First-principles data

Formula & Symmetry & Method & Result \\
\hline
HoAu3Al7 & R-3c & r²SCAN & plasma energy 3.6 eV; root mean square Fermi speed 0.70 ×10⁶ m/s; states of both spins at Fermi level 0.18 per eV per atom; electron phonon coupling lambda 0.21; transport electron phonon coupling 0.21; phonon energy below which half of the transport coupling lies 18 meV \\
intermetallic YZn12 & I4/mmm & r²SCAN & plasma energy (a) 5.1 eV; plasma energy (c) 7.2 eV \\